Calculated properties

With DFT-PBEsol, we obtain for NiRhCo2P2 (P-62m) (uniaxially strained by +2% along [0001]) a magnetic moment per atom of 0.17 Bohr magnetons per atom.
Calculations on Pd2LaSi (R-3m) with PW91 yield a density of states within about 0.2 eV of the Fermi energy of 0.562 states/eV per atom and an average Fermi velocity of 5.460 10⁵ m/s.
With DFT-PBEsol, we obtain for Sc2PCl3 (P4/mmm) (uniaxially strained by +1.5% along [110]) an average volume per atom of 22.0 A^3/atom.
Calculations on In3HfN4 (Pm-3m) with r²SCAN+SOC yield a calculated band gap Eg of 0.00 eV.
With HSE06@PBE, we obtain for ZnSnSSe (P-6m2) (pressure: 4 GPa) a calculated band gap Eg of 0.65 eV.
Calculations on NbHfC2 (R-3m) with DFT-PBEsol yield an average volume per atom of 11.5 A^3/atom.
Calculations on Zn3Cd2Mg2Se7 (R3m) with SevenNet-0+D3(BJ) (machine-learned potential) yield an enthalpy of formation of -0.79 eV atom⁻¹.
With DFT-PBEsol, we obtain for ZnMgSiO4 (Imma) ((001)-plane biaxial strain: -1.6%) a first-shell Zn bond distance (max.) of 2.176 Å and a lattice strain perpendicular to the (001) planes of 1.760 %.